Computed values

With r2SCAN+rVV10, we obtain for the monoclinic LuNbO4(110)/wurtz-stannite AgCd2GaS4(100) interface a work of separation of 0.882 J/m², a shortest distance across of 2.28 Å and an interface dipole of -1.74 eV. Calculations on the 3C-Ag(111)/hexagonal MoSe2(0001) interface with r2SCAN+rVV10 (remark: this method failed a lab check: work of separation) yield a work of separation of 0.771 J/m².